DFT results

| formula | case | theory | minimum bond distance r_min(Cu–Cu) [Å] | maximum bond distance r_max(Cu–Cu) [Å] | Cu–Ru bond length to the adsorbate [Å] |
|---|---|---|---|---|---|
| bare Cu(111) | surface Cu atom (bonded to 9 Cu, and to Ru of the adsorbate; level with the adsorbate-free surface's top heavy atom) beside intact adsorbed RuCpEt(CO)2, coverage 1.14 per nm² | r²SCAN+rVV10 | 2.50 | 2.53 | 3.01 |